Relaxed structures from a DFT study of SiH2Cl adsorbed on Si-terminated CoSi2(111) precovered with 3.6 CO per nm²

They can include metastable forms and reference structures, such as a clean host or a free molecule. Learned potentials proposed many of the starting structures, and made any amorphous part.

A slab (C4ClCo36H2O4Si73), relaxed in rev-vdW-DF2 with the first 54 atoms held:
120
Lattice="11.3475 0 0 -5.6737 9.8272 0 0 0 27.5" pbc="T T F"
Si 0 2.184 6
Si 3.783 2.184 6
Si 7.565 2.184 6
Si -1.891 5.46 6
Si 1.891 5.46 6
Si 5.674 5.46 6
Si -3.782 8.735 6
Si 0 8.735 6
Si 3.783 8.735 6
Co 1.891 1.092 6.772
Co 5.674 1.092 6.772
Co 9.456 1.092 6.772
Co 0 4.368 6.772
Co 3.783 4.368 6.772
Co 7.565 4.368 6.772
Co -1.891 7.643 6.772
Co 1.891 7.643 6.772
Co 5.674 7.643 6.772
Si 0 0 7.544
Si 3.783 0 7.544
Si 7.565 0 7.544
Si -1.891 3.276 7.544
Si 1.891 3.276 7.544
Si 5.674 3.276 7.544
Si -3.783 6.552 7.544
Si 0 6.552 7.544
Si 3.783 6.552 7.544
Si 1.891 1.092 9.088
Si 5.674 1.092 9.088
Si 9.456 1.092 9.088
Si 0 4.368 9.088
Si 3.783 4.368 9.088
Si 7.565 4.368 9.088
Si -1.891 7.643 9.088
Si 1.891 7.643 9.088
Si 5.674 7.643 9.088
Co 0 0 9.861
Co 3.783 0 9.861
Co 7.565 0 9.861
Co -1.891 3.276 9.861
Co 1.891 3.276 9.861
Co 5.674 3.276 9.861
Co -3.783 6.552 9.861
Co 0 6.552 9.861
Co 3.783 6.552 9.861
Si 0 2.184 10.633
Si 3.783 2.184 10.633
Si 7.565 2.184 10.633
Si -1.891 5.46 10.633
Si 1.891 5.46 10.633
Si 5.674 5.46 10.633
Si -3.782 8.735 10.633
Si 0 8.735 10.633
Si 3.783 8.735 10.633
Si 11.33 0.024 12.161
Si 1.895 3.281 12.161
Si 5.641 3.293 12.17
Si 9.443 3.264 12.171
Si -3.777 6.569 12.17
Si -0.013 6.579 12.161
Si 3.75 6.55 12.162
Si -1.919 9.817 12.162
Si 1.892 9.823 12.161
Co 7.529 2.181 12.942
Co -1.884 5.457 12.944
Co 5.66 5.492 12.941
Co 0.009 2.203 12.997
Co 3.765 2.163 12.993
Co 1.856 5.472 12.974
Co 3.777 8.726 12.969
Co -3.819 8.754 13.005
Co -0.004 8.756 12.972
Si 1.875 1.1 13.742
Si 5.657 1.097 13.706
Si 9.437 1.102 13.677
Si -0.015 4.379 13.714
Si 3.768 4.378 13.676
Si 7.55 4.379 13.67
Si -1.905 7.648 13.692
Si 1.876 7.653 13.723
Si 5.652 7.652 13.712
Si 7.482 2.191 15.21
Si -1.879 5.436 15.217
Si 1.823 5.488 15.248
Si 5.668 5.523 15.214
Si 3.77 8.704 15.24
Si 0.006 8.772 15.244
Si -0.007 2.233 15.275
Si 3.778 2.164 15.274
Si -3.848 8.739 15.285
Co 9.423 1.106 15.982
Co 3.762 4.385 15.976
Co 7.54 4.383 15.989
Co -1.912 7.648 16.008
Co 1.872 7.656 16.206
Co 1.862 1.106 16.393
Co 5.636 1.111 16.368
Co -0.029 4.373 16.373
Co 5.647 7.656 16.392
Si 7.612 0.033 16.607
Si 11.221 0.061 16.635
Si 9.323 3.235 16.626
Si 1.96 3.356 16.642
Si 5.654 3.408 16.637
Si -3.714 6.496 16.646
Si 3.728 6.482 16.639
Si -0.063 6.626 16.647
Si -1.913 9.731 16.64
C 1.859 1.115 18.141
C 5.61 1.222 18.11
C -0.185 4.261 18.111
C 5.791 7.638 18.133
Si 1.997 7.797 18.523
H 3.074 8.713 19.026
H 0.729 8.205 19.207
O 1.856 1.122 19.302
O 5.584 1.291 19.269
O -0.293 4.176 19.264
O 5.891 7.638 19.29
Cl 2.516 5.979 19.493

A slab (C4ClCo36H2O4Si73), relaxed in rev-vdW-DF2 with the first 54 atoms held:
120
Lattice="11.3475 0 0 -5.6737 9.8272 0 0 0 27.5" pbc="T T F"
Si 0 2.184 6
Si 3.783 2.184 6
Si 7.565 2.184 6
Si -1.891 5.46 6
Si 1.891 5.46 6
Si 5.674 5.46 6
Si -3.782 8.735 6
Si 0 8.735 6
Si 3.783 8.735 6
Co 1.891 1.092 6.772
Co 5.674 1.092 6.772
Co 9.456 1.092 6.772
Co 0 4.368 6.772
Co 3.783 4.368 6.772
Co 7.565 4.368 6.772
Co -1.891 7.643 6.772
Co 1.891 7.643 6.772
Co 5.674 7.643 6.772
Si 0 0 7.544
Si 3.783 0 7.544
Si 7.565 0 7.544
Si -1.891 3.276 7.544
Si 1.891 3.276 7.544
Si 5.674 3.276 7.544
Si -3.783 6.552 7.544
Si 0 6.552 7.544
Si 3.783 6.552 7.544
Si 1.891 1.092 9.088
Si 5.674 1.092 9.088
Si 9.456 1.092 9.088
Si 0 4.368 9.088
Si 3.783 4.368 9.088
Si 7.565 4.368 9.088
Si -1.891 7.643 9.088
Si 1.891 7.643 9.088
Si 5.674 7.643 9.088
Co 0 0 9.861
Co 3.783 0 9.861
Co 7.565 0 9.861
Co -1.891 3.276 9.861
Co 1.891 3.276 9.861
Co 5.674 3.276 9.861
Co -3.783 6.552 9.861
Co 0 6.552 9.861
Co 3.783 6.552 9.861
Si 0 2.184 10.633
Si 3.783 2.184 10.633
Si 7.565 2.184 10.633
Si -1.891 5.46 10.633
Si 1.891 5.46 10.633
Si 5.674 5.46 10.633
Si -3.782 8.735 10.633
Si 0 8.735 10.633
Si 3.783 8.735 10.633
Si 5.646 9.826 12.146
Si 7.571 0.019 12.173
Si 1.867 3.284 12.167
Si 5.663 3.284 12.182
Si 9.454 3.272 12.154
Si -0.026 6.552 12.167
Si 3.79 6.569 12.172
Si 7.547 6.578 12.153
Si -1.909 9.821 12.167
Co 3.753 2.179 12.949
Co -1.926 5.459 12.941
Co 1.881 5.479 12.924
Co 0 8.738 12.926
Co -0.014 2.167 12.99
Co 7.574 2.203 13.005
Co 5.684 5.481 13.001
Co 3.777 8.747 13.036
Co -3.817 8.755 12.997
Si 1.875 1.101 13.707
Si 5.659 1.097 13.685
Si 9.446 1.101 13.737
Si -0.015 4.38 13.667
Si 3.766 4.376 13.682
Si 7.555 4.378 13.724
Si 1.871 7.647 13.715
Si -1.902 7.653 13.676
Si 5.662 7.653 13.737
Si 3.711 2.165 15.229
Si -1.934 5.465 15.202
Si 1.847 5.497 15.189
Si -0.011 8.713 15.191
Si 0.001 2.2 15.258
Si 7.556 2.222 15.289
Si 5.679 5.474 15.287
Si 3.729 8.729 15.311
Si -3.791 8.77 15.265
Co 5.647 1.098 16
Co -0.027 4.382 15.983
Co 3.756 4.375 15.992
Co -1.915 7.655 16.003
Co 1.858 7.641 16.194
Co 1.862 1.107 16.374
Co 9.429 1.113 16.392
Co 7.531 4.379 16.382
Co 5.646 7.65 16.406
Si 7.442 0.005 16.638
Si 11.323 0.013 16.588
Si 5.544 3.227 16.64
Si -1.826 3.364 16.647
Si 1.869 3.41 16.65
Si -0.071 6.531 16.625
Si 3.698 6.469 16.651
Si -3.705 6.606 16.652
Si -1.816 9.786 16.656
C 1.913 1.147 18.119
C 9.398 1.199 18.137
C 7.441 4.329 18.126
C 5.665 7.597 18.152
Si 1.719 7.696 18.526
H 0.473 8.345 19.052
H 2.879 8.393 19.165
O 1.926 1.162 19.28
O 9.396 1.268 19.296
O 7.398 4.307 19.286
O 5.695 7.572 19.313
Cl 1.743 5.819 19.503

A slab (C4ClCo36H2O4Si73), relaxed in rev-vdW-DF2 with the first 54 atoms held:
120
Lattice="11.3475 0 0 -5.6737 9.8272 0 0 0 27.5" pbc="T T F"
Si 0 2.184 6
Si 3.783 2.184 6
Si 7.565 2.184 6
Si -1.891 5.46 6
Si 1.891 5.46 6
Si 5.674 5.46 6
Si -3.782 8.735 6
Si 0 8.735 6
Si 3.783 8.735 6
Co 1.891 1.092 6.772
Co 5.674 1.092 6.772
Co 9.456 1.092 6.772
Co 0 4.368 6.772
Co 3.783 4.368 6.772
Co 7.565 4.368 6.772
Co -1.891 7.643 6.772
Co 1.891 7.643 6.772
Co 5.674 7.643 6.772
Si 0 0 7.544
Si 3.783 0 7.544
Si 7.565 0 7.544
Si -1.891 3.276 7.544
Si 1.891 3.276 7.544
Si 5.674 3.276 7.544
Si -3.783 6.552 7.544
Si 0 6.552 7.544
Si 3.783 6.552 7.544
Si 1.891 1.092 9.088
Si 5.674 1.092 9.088
Si 9.456 1.092 9.088
Si 0 4.368 9.088
Si 3.783 4.368 9.088
Si 7.565 4.368 9.088
Si -1.891 7.643 9.088
Si 1.891 7.643 9.088
Si 5.674 7.643 9.088
Co 0 0 9.861
Co 3.783 0 9.861
Co 7.565 0 9.861
Co -1.891 3.276 9.861
Co 1.891 3.276 9.861
Co 5.674 3.276 9.861
Co -3.783 6.552 9.861
Co 0 6.552 9.861
Co 3.783 6.552 9.861
Si 0 2.184 10.633
Si 3.783 2.184 10.633
Si 7.565 2.184 10.633
Si -1.891 5.46 10.633
Si 1.891 5.46 10.633
Si 5.674 5.46 10.633
Si -3.782 8.735 10.633
Si 0 8.735 10.633
Si 3.783 8.735 10.633
Si 1.868 3.278 12.15
Si 0.002 -0.001 12.16
Si 3.771 0.026 12.153
Si 7.537 0.02 12.178
Si -1.889 3.295 12.172
Si 5.658 3.268 12.161
Si -0.015 6.539 12.171
Si 3.786 6.559 12.167
Si 7.537 6.565 12.166
Co 1.896 5.452 12.947
Co -0.033 8.733 12.943
Co 3.771 8.755 12.926
Co -0.004 2.174 12.974
Co 3.747 2.204 12.999
Co 7.564 2.209 12.974
Co 5.661 5.442 12.996
Co -1.925 5.479 12.997
Co -3.774 8.756 12.992
Si 1.875 1.103 13.712
Si 5.66 1.1 13.685
Si 9.443 1.099 13.716
Si -0.012 4.375 13.688
Si 3.765 4.377 13.714
Si 7.549 4.376 13.736
Si -1.905 7.656 13.718
Si 1.877 7.651 13.667
Si 5.656 7.655 13.68
Si -0.008 2.149 15.247
Si 1.919 5.469 15.218
Si -0.033 8.708 15.215
Si 3.737 8.775 15.189
Si 3.715 2.224 15.272
Si 7.577 2.197 15.253
Si 5.62 5.44 15.275
Si -1.925 5.501 15.28
Si -3.772 8.786 15.265
Co 5.653 1.101 15.995
Co -0.022 4.378 16.001
Co 1.868 7.653 15.988
Co 5.65 7.662 15.986
Co 9.436 1.099 16.192
Co 1.871 1.102 16.402
Co 3.765 4.384 16.391
Co 7.539 4.388 16.373
Co -1.914 7.655 16.37
Si 3.859 0.054 16.631
Si 5.657 3.181 16.639
Si -1.832 3.289 16.62
Si 0.081 6.516 16.649
Si 7.452 6.627 16.615
Si 1.83 9.801 16.622
Si 5.602 9.762 16.64
Si 1.781 3.344 16.654
Si 3.753 6.686 16.653
C 1.941 1.051 18.147
C 3.8 4.434 18.136
C 7.541 4.485 18.118
C -1.891 7.607 18.116
Si 9.413 1.149 18.525
H 8.166 1.761 19.085
H -0.78 1.888 19.131
O 2.002 1.018 19.306
O 3.821 4.456 19.297
O 7.533 4.567 19.277
O -1.886 7.585 19.277
Cl 3.829 9.103 19.505

A slab (C4ClCo36H2O4Si73), relaxed in rev-vdW-DF2 with the first 54 atoms held:
120
Lattice="11.3475 0 0 -5.6737 9.8272 0 0 0 27.5" pbc="T T F"
Si 0 2.184 6
Si 3.783 2.184 6
Si 7.565 2.184 6
Si -1.891 5.46 6
Si 1.891 5.46 6
Si 5.674 5.46 6
Si -3.782 8.735 6
Si 0 8.735 6
Si 3.783 8.735 6
Co 1.891 1.092 6.772
Co 5.674 1.092 6.772
Co 9.456 1.092 6.772
Co 0 4.368 6.772
Co 3.783 4.368 6.772
Co 7.565 4.368 6.772
Co -1.891 7.643 6.772
Co 1.891 7.643 6.772
Co 5.674 7.643 6.772
Si 0 0 7.544
Si 3.783 0 7.544
Si 7.565 0 7.544
Si -1.891 3.276 7.544
Si 1.891 3.276 7.544
Si 5.674 3.276 7.544
Si -3.783 6.552 7.544
Si 0 6.552 7.544
Si 3.783 6.552 7.544
Si 1.891 1.092 9.088
Si 5.674 1.092 9.088
Si 9.456 1.092 9.088
Si 0 4.368 9.088
Si 3.783 4.368 9.088
Si 7.565 4.368 9.088
Si -1.891 7.643 9.088
Si 1.891 7.643 9.088
Si 5.674 7.643 9.088
Co 0 0 9.861
Co 3.783 0 9.861
Co 7.565 0 9.861
Co -1.891 3.276 9.861
Co 1.891 3.276 9.861
Co 5.674 3.276 9.861
Co -3.783 6.552 9.861
Co 0 6.552 9.861
Co 3.783 6.552 9.861
Si 0 2.184 10.633
Si 3.783 2.184 10.633
Si 7.565 2.184 10.633
Si -1.891 5.46 10.633
Si 1.891 5.46 10.633
Si 5.674 5.46 10.633
Si -3.782 8.735 10.633
Si 0 8.735 10.633
Si 3.783 8.735 10.633
Si -0.006 0.024 12.167
Si 1.9 3.27 12.164
Si 5.651 3.291 12.177
Si 9.447 3.262 12.183
Si -3.774 6.566 12.181
Si -0.005 6.576 12.169
Si 3.765 6.552 12.17
Si -1.92 9.82 12.158
Si 1.9 9.823 12.168
Co 7.534 2.174 12.947
Co -1.876 5.453 12.942
Co -0.013 8.766 12.941
Co 0.013 2.202 12.991
Co 3.774 2.154 12.982
Co 1.868 5.459 12.951
Co 5.67 5.49 12.952
Co 3.797 8.731 12.953
Co -3.81 8.754 12.986
Si 5.661 1.093 13.726
Si 9.445 1.095 13.69
Si -0.003 4.38 13.736
Si 3.773 4.372 13.656
Si 7.556 4.375 13.683
Si -1.897 7.647 13.688
Si 1.88 7.654 13.672
Si 5.66 7.652 13.744
Si 1.881 1.099 13.75
Si 7.489 2.164 15.228
Si -1.865 5.442 15.222
Si 1.853 5.496 15.243
Si 5.636 5.534 15.249
Si 3.779 8.687 15.24
Si 0.002 8.784 15.217
Si -0.01 2.233 15.269
Si 3.784 2.158 15.268
Si -3.821 8.748 15.262
Co 3.762 4.362 15.924
Co 9.425 1.102 15.994
Co 7.538 4.378 15.986
Co -1.906 7.649 15.998
Co 1.857 7.668 15.971
Co -0.036 4.367 16.342
Co 5.689 7.675 16.311
Co 1.873 1.103 16.366
Co 5.642 1.109 16.365
Si 11.23 0.073 16.617
Si 9.317 3.231 16.631
Si 1.961 3.358 16.62
Si 5.649 3.401 16.63
Si -3.699 6.489 16.634
Si -1.902 9.726 16.645
Si -0.009 6.659 16.655
Si 1.949 9.783 16.652
Si 3.692 6.511 16.781
C 5.912 7.78 18.042
C 1.877 1.153 18.116
C 5.673 1.165 18.111
C -0.208 4.292 18.083
Si 3.287 6.154 19.065
O -0.324 4.229 19.238
H 1.95 5.508 19.18
O 6.084 7.897 19.187
O 1.882 1.192 19.277
O 5.686 1.192 19.272
Cl 4.688 4.83 19.868
H 3.324 7.397 19.888

A slab (C4ClCo36H2O4Si73), relaxed in rev-vdW-DF2 with the first 54 atoms held:
120
Lattice="11.3475 0 0 -5.6737 9.8272 0 0 0 27.5" pbc="T T F"
Si 0 2.184 6
Si 3.783 2.184 6
Si 7.565 2.184 6
Si -1.891 5.46 6
Si 1.891 5.46 6
Si 5.674 5.46 6
Si -3.782 8.735 6
Si 0 8.735 6
Si 3.783 8.735 6
Co 1.891 1.092 6.772
Co 5.674 1.092 6.772
Co 9.456 1.092 6.772
Co 0 4.368 6.772
Co 3.783 4.368 6.772
Co 7.565 4.368 6.772
Co -1.891 7.643 6.772
Co 1.891 7.643 6.772
Co 5.674 7.643 6.772
Si 0 0 7.544
Si 3.783 0 7.544
Si 7.565 0 7.544
Si -1.891 3.276 7.544
Si 1.891 3.276 7.544
Si 5.674 3.276 7.544
Si -3.783 6.552 7.544
Si 0 6.552 7.544
Si 3.783 6.552 7.544
Si 1.891 1.092 9.088
Si 5.674 1.092 9.088
Si 9.456 1.092 9.088
Si 0 4.368 9.088
Si 3.783 4.368 9.088
Si 7.565 4.368 9.088
Si -1.891 7.643 9.088
Si 1.891 7.643 9.088
Si 5.674 7.643 9.088
Co 0 0 9.861
Co 3.783 0 9.861
Co 7.565 0 9.861
Co -1.891 3.276 9.861
Co 1.891 3.276 9.861
Co 5.674 3.276 9.861
Co -3.783 6.552 9.861
Co 0 6.552 9.861
Co 3.783 6.552 9.861
Si 0 2.184 10.633
Si 3.783 2.184 10.633
Si 7.565 2.184 10.633
Si -1.891 5.46 10.633
Si 1.891 5.46 10.633
Si 5.674 5.46 10.633
Si -3.782 8.735 10.633
Si 0 8.735 10.633
Si 3.783 8.735 10.633
Si -0.006 0.03 12.155
Si 3.75 0.012 12.162
Si 7.562 0.002 12.16
Si 1.903 3.271 12.155
Si 5.638 3.296 12.174
Si 9.44 3.269 12.169
Si 3.755 6.542 12.162
Si -3.786 6.561 12.178
Si -0.009 6.57 12.166
Co 7.529 2.184 12.942
Co 3.788 8.733 12.931
Co -0.018 8.764 12.943
Co 0.009 2.206 12.993
Co 3.771 2.18 13.04
Co 1.871 5.447 12.972
Co -1.886 5.455 12.956
Co 5.648 5.482 12.975
Co -3.812 8.758 12.993
Si 1.874 1.104 13.744
Si 5.661 1.096 13.716
Si 9.437 1.103 13.663
Si -0.013 4.379 13.707
Si 3.765 4.379 13.746
Si 7.549 4.375 13.689
Si -1.904 7.649 13.69
Si 1.874 7.651 13.664
Si 5.658 7.653 13.708
Si 7.495 2.169 15.216
Si -1.87 5.446 15.236
Si 1.828 5.464 15.245
Si 3.781 8.724 15.179
Si -0.006 8.783 15.21
Si -0.025 2.241 15.264
Si 3.79 2.171 15.327
Si 5.645 5.508 15.258
Si -3.83 8.744 15.266
Co 9.424 1.109 15.976
Co 7.535 4.377 16.01
Co -1.91 7.656 16.011
Co 1.872 7.657 15.983
Co 3.755 4.383 16.202
Co 5.666 7.672 16.342
Co 1.855 1.103 16.389
Co 5.662 1.093 16.374
Co -0.028 4.378 16.393
Si 11.213 0.063 16.593
Si 9.329 3.233 16.638
Si 1.906 3.316 16.644
Si -3.71 6.503 16.646
Si 3.692 6.597 16.599
Si -0.015 6.668 16.649
Si 1.974 9.78 16.614
Si 5.699 3.35 16.671
Si -1.907 9.74 16.659
C 1.676 0.947 18.124
C 5.862 0.872 18.098
C -0.183 4.372 18.133
C 5.771 7.76 18.084
Si 3.699 4.66 18.526
H 2.456 5.314 19.046
H 4.863 5.442 19.041
O 6.002 0.689 19.236
O 5.845 7.854 19.239
O 1.534 0.82 19.268
O -0.284 4.362 19.29
Cl 3.842 2.902 19.669
